Calculated properties

Within DFT-r2SCAN, a (010) slab of Ta₂O₅ [Pmmn, No. 59] (6.6 Å thick layer) (remark: doubtful: it includes the strain energy of another functional's geometry) is found to have a surface energy per unit area of 0.87 J m-2. Al2SbAs [P-4m2] was studied in PBE+D3(BJ), where its bulk modulus equals 60 GPa. Within RPBE, a (0001) slab of C40 NbSi₂ (11.0 Å thick layer) (remark: doubtful: it includes the strain energy of another functional's geometry) is found to have a surface energy per unit area of 2.12 J m-2. An atomically thin sheet of BiSbSeTe₂ [P2/m, No. 10] (thickness 1 layer) was studied in r2SCAN+D3(BJ), where its conduction band minimum below the vacuum level equals 4.36 eV.